Computed values

C38H30S2 (space group P-1) was studied in r2SCAN+rVV10, where its distance to the next valence band equals 0.34 eV. Cs2TcH9 (space group P-62m) was studied in r²SCAN, where its distance to the next valence band equals 0.00 eV. orthorhombic potassium metaaluminate was studied in r²SCAN, where its distance to the next valence band equals 0.00 eV. Within r²SCAN, TbDyAg2S4 (space group Cmm2) is found to have a distance to the next valence band of 0.43 eV. CsTmP4O12·6H2O (space group C2/c) was studied in r²SCAN, where its distance to the next valence band equals 0.00 eV. Within r2SCAN+U, CoGaWO6 (space group P4_2nm) is found to have a distance to the next valence band of 0.00 eV. K2HoYTe4 (space group P2/m) was studied in r2SCAN+rVV10, where its distance to the next valence band equals 0.00 eV. C13H15N3O2S (space group P-1) was studied in r2SCAN+rVV10, where its distance to the next valence band equals 0.01 eV. AuOF (space group R-3) was studied in r²SCAN, where its distance to the next valence band equals 0.00 eV. CdIn2Br4 (space group Pbam) was studied in r2SCAN+rVV10, where its distance to the next valence band equals 0.00 eV. Na6MgO4 (space group P6_3mc) was studied in r²SCAN, where its distance to the next valence band equals 0.00 eV. Sr2AgO2F (space group R-3m) was studied in r²SCAN, where its distance to the next valence band equals 0.00 eV. Cd2ZnSnF8 (space group Cmmm) was studied in r²SCAN, where its distance to the next valence band equals 1.95 eV. Mg3InGaO6 (space group R3m) was studied in r²SCAN, where its distance to the next valence band equals 0.00 eV. Within r²SCAN, MgO2 (space group Pa-3) is found to have a distance to the next valence band of 0.00 eV. Cs2RbBr3 (space group Immm) was studied in r2SCAN+rVV10, where its distance to the next valence band equals 0.00 eV. Within r²SCAN, AgPtIO6 (space group P-31c) is found to have a distance to the next valence band of 0.00 eV. Within r2SCAN+rVV10, B3N3H3Br3 (space group Pnma) is found to have a distance to the next valence band of 0.00 eV. C16H13NO4S (space group P-1) was studied in r2SCAN+rVV10, where its distance to the next valence band equals 0.08 eV. Within r²SCAN, Na4Y3AsS8 (space group R-3m) is found to have a distance to the next valence band of 0.44 eV. Within r²SCAN, Sr2PdSnO6 (space group P2_1/c) is found to have a distance to the next valence band of 0.00 eV. Sn2SiS4 (space group P2_1/c) was studied in r2SCAN+rVV10, where its distance to the next valence band equals 0.01 eV. TaFeRuAl (space group F-43m) was studied in r²SCAN, where its distance to the next valence band equals 0.00 eV. Within r²SCAN, Sr3Al2O5Cl2 (space group P2_12_12_1) is found to have a distance to the next valence band of 0.00 eV.